First-principles data

Rb4PtPdF12 (R-3m), at 6 GPa / PW91 / calculated smallest direct gap 1.600 eV